Formula  System  Method  Remark  Ru 3d5/2 binding energy (referenced to the Fermi level, calibrated to one measured line) [eV]  XPS chemical shift of Ru 3d5/2 from the substrate component [eV]  Ru 3d5/2 XPS shift due to initial-state effects, measured from the substrate's own peak [eV]  Final-state term of ΔEB(Ru 3d5/2) relative to the substrate peak [eV]
Ru(0001) slab with an ordered (2×2) overlayer of O adatoms in threefold hcp positions (¼ monolayer)  surface Ru atom (bonded to 9 Ru, and to F of the adsorbate; 1.2 Å below the adsorbate-free surface's top heavy atom) beside intact adsorbed ClF3, coverage 0.99 per nm²  r²SCAN ΔSCF on r²SCAN+rVV10 geometries  its lab check passed, but had no case like this; partly dissociated, with a bond stretched by over 18%; at best metastable, as a reacted form is lower  279.83  -0.17  -0.10  -0.07